DFT results

formula; symmetry; method; remark; net spin moment [μB per atom]
Ga3AsSe3; Cm; r2SCAN+rVV10; -; 0.00
hexagonal Co3P2Y; P6/mmm; r2SCAN; -; 0.00
MgCuAs; Pmmm; r2SCAN; -; 0.00
mu-Ni6Ta7; -; r2SCAN; -; 0.00
Li5Au2Ge2; P-3m1; r2SCAN; -; 0.00
cubic GdPd6Pt; Fm-3m; r2SCAN; the magnetic order is undecided; 0.85
tetragonal Rh8Y; I4/mmm; PBE; -; 0.00
orthorhombic iron oxyfluoride; Pna21; r2SCAN+rVV10; -; 0.00
Cu4TiS4; P-43m; r2SCAN+rVV10; -; 0.00
rhombohedral Br3NaV; R32; r2SCAN+rVV10; -; 0.00
orthorhombic strontium manganite; Pnma; r2SCAN; -; 0.00
Rb2NaScBr6; Fm-3m; r2SCAN+rVV10; -; 0.00
triclinic Co3Li4O7; P1; r2SCAN+U; -; 0.00
monoclinic Cs3In2Tl; C2/m; PBE; -; 0.00
24R-silicon carbide; R3m; PBE; -; 0.00
Ag4Sn3Se5; R3m; PBE; -; 0.00